First-principles data

compound & space group & case & theory & remark & surface energy per unit area [J/m^2] \\
\hline
(001) Pt4YGe surface & Pmma & film 20.5 angstroms in thickness & PBEsol & - & 1.0 \\
RuCo2Ni2Al5 & P4mm & (110) surface, 8.2 Å film & HSE12s & doubtful: it includes the strain energy of another functional's geometry & 1.9 \\
(001) NiCo6Ti5 surface & Immm & film 5.9 angstroms in thickness & EAM (force field) & - & 1.7 \\
Zr4ZnSb & P4/mcc & (101) surface, 6.5 Å film & r2SCAN & - & 1.5 \\
(110) Sn2Au3Sb surface & C2/c & film 13.1 angstroms in thickness & HSE06 & doubtful: it includes the strain energy of another functional's geometry & 0.7 \\
(001) BiLi9Sb2 surface & Immm & film 6.9 angstroms in thickness & LDA & doubtful: it includes the strain energy of another functional's geometry & 0.7 \\
(11-20) AgPtRu2 surface & R3m & film 8.1 angstroms in thickness & r²SCAN+SOC & doubtful: it includes the strain energy of another functional's geometry & 2.2 \\
(110) Zn4Cu5Ag surface & P4/mmm & film 4.2 angstroms in thickness & PET-OMAD-S (machine-learned potential) & doubtful: the cells may differ in a second way, such as a distortion that only some of them made, so their differences needn't come from the stated change & 1.3 \\
(11-20) HgSbP surface & P3m1 & film 7.7 angstroms in thickness & PBEsol+D3 & doubtful: it includes the strain energy of another functional's geometry & 0.8 \\
Ta4GeSi & P4/mcc & (101) surface, 7.9 Å film & r2SCAN & - & 2.5 \\
(100) Na4KI5 surface & Immm & film 6.9 angstroms in thickness & r²SCAN+D3(BJ)-ATM & - & 0.3 \\
(001) TiLiSi2O6 clinopyroxene surface & C2/c & film 9.9 angstroms in thickness & PBEsol & - & 1.4 \\